CCSD(T)//ωB97X-D3(BJ) run on gaseous SeF6, name: selenium hexafluoride (remark: not checked against measurements) finished: adiabatic IP (cation fragments into a weakly bound complex) = 14.43 eV, vertical electron affinity = 1.19 eV, vertical electron detachment energy of the anion = 4.18 eV
r²SCAN-D4//ωB97X-D3(BJ) run on gaseous AcOnBu, name: butyl acetate (remark: not checked against measurements) finished: IP_ad (cation rearranges during geometry optimization) = 8.60 eV
PBE0-D3(BJ)//ωB97X-D3(BJ) run on gaseous Zn(CF3)2, name: bis(trifluoromethyl)zinc (remark: not checked against measurements) finished: IE_ad = 9.99 eV, adiabatic electron affinity (AEA) = 0.98 eV, vertical electron detachment energy of the anion = 2.17 eV
r²SCAN-D4//ωB97X-D3(BJ) run on gaseous CClI3, name: chlorotriiodomethane (remark: not checked against measurements) finished: IP_ad (cation rearranges during geometry optimization) = 8.83 eV, vertical electron affinity = 1.65 eV, adiabatic electron affinity (AEA) = 2.30 eV, vertical electron detachment energy of the anion = 2.79 eV
r²SCAN-D4//ωB97X-D3(BJ) run on gaseous C2F5CH=CH2, name: 3,3,4,4,4-pentafluoro-1-butene finished: IE_ad = 10.57 eV
r²SCAN-D4//ωB97X-D3(BJ) run on gaseous Te(NMe2)2, name: bis(dimethylamido)tellurium (remark: not checked against measurements) finished: IE_ad = 6.83 eV, adiabatic electron affinity (AEA) = 0.73 eV, vertical electron detachment energy of the anion = 1.55 eV
CCSD(T)//ωB97X-D3(BJ) run on gaseous ZnEt(NMe2), name: (dimethylamido)(ethyl)zinc (remark: not checked against measurements; a structure keeps a stray imaginary mode) finished: IE_ad = 7.37 eV
r²SCAN-D4//ωB97X-D3(BJ) run on gaseous CH2=C=O, name: ketene finished: IE_ad = 9.46 eV
CCSD(T)//ωB97X-D3(BJ) run on gaseous GeH3I, name: iodogermane (remark: not checked against measurements) finished: IE_ad = 9.30 eV, adiabatic electron affinity (AEA) = 0.62 eV
ωB97M-V//ωB97X-D3(BJ) run on gaseous AlMe(CH2tBu), name: methyl(neopentyl)aluminium (remark: not checked against measurements) finished: IE_ad = 5.57 eV
r²SCAN-D4//ωB97X-D3(BJ) run on gaseous GaMe3, name: trimethylgallium (TMGa) (remark: not checked against measurements) finished: IE_ad = 8.35 eV
ωB97M-V//ωB97X-D3(BJ) run on gaseous SeO2Br2, name: dibromodioxoselenium (remark: not checked against measurements; the ion is at best metastable) finished: IE_ad = 11.00 eV
PBE0-D3(BJ)//ωB97X-D3(BJ) run on gaseous RhF2(OH), name: difluoro(hydroxo)rhodium (remark: not checked against measurements; a ground state's spin is unsure) finished: IE_ad = 10.54 eV
B2GP-PLYP-D3(BJ)//ωB97X-D3(BJ) run on gaseous WCl5(OH2), name: aquapentachlorotungsten (remark: not checked against measurements; a structure keeps a stray imaginary mode) finished: IE_ad = 7.97 eV
PBE0-D3(BJ)//ωB97X-D3(BJ) run on gaseous LaF, name: lanthanum monofluoride finished: IE_ad = 5.55 eV
PBE0-D3(BJ)//ωB97X-D3(BJ) run on gaseous GaBr3, name: gallium tribromide (remark: not checked against measurements) finished: IE_ad = 10.21 eV, vertical electron affinity = 0.83 eV, adiabatic electron affinity (AEA) = 2.06 eV, vertical electron detachment energy of the anion = 3.16 eV
ωB97M-V//ωB97X-D3(BJ) run on gaseous InPh, name: phenylindium (remark: not checked against measurements) finished: IE_ad = 7.35 eV
B2GP-PLYP-D3(BJ)//ωB97X-D3(BJ) run on gaseous RhOI, name: iodooxorhodium (remark: not checked against measurements; a ground state's spin is unsure) finished: IE_ad = 9.28 eV
ωB97M-V//ωB97X-D3(BJ) run on gaseous SbH(SH), name: hydrido(sulfanyl)antimony (remark: not checked against measurements) finished: IE_ad = 7.80 eV
PBE0-D3(BJ)//ωB97X-D3(BJ) run on gaseous Cu(acac)(OH2), name: (acetylacetonato)(aqua)copper (remark: not checked against measurements; the double hybrid and the other functionals disagree; a structure keeps a stray imaginary mode) finished: IE_ad = 6.51 eV
r²SCAN-D4//ωB97X-D3(BJ) run on gaseous GeH(SiH3), name: hydrido(silyl)germanium (remark: not checked against measurements) finished: IP_ad (cation rearranges during geometry optimization) = 7.97 eV, vertical electron affinity = 1.66 eV, adiabatic electron affinity (AEA) = 1.79 eV, vertical electron detachment energy of the anion = 1.85 eV
B2GP-PLYP-D3(BJ)//ωB97X-D3(BJ) run on gaseous CFClBr, name: bromochlorofluoromethyl radical finished: IE_ad = 8.07 eV
B2GP-PLYP-D3(BJ)//ωB97X-D3(BJ) run on gaseous CoMe2, name: dimethylcobalt (remark: not checked against measurements; spin-contaminated) finished: IE_ad = 7.80 eV, adiabatic electron affinity (AEA) = 0.98 eV, vertical electron detachment energy of the anion = 0.83 eV
CCSD(T)//ωB97X-D3(BJ) run on gaseous IrClBr2, name: dibromochloroiridium (remark: not checked against measurements; a ground state's spin is unsure) finished: IE_ad = 9.30 eV, adiabatic electron affinity (AEA) = 3.44 eV, vertical electron detachment energy of the anion = 3.56 eV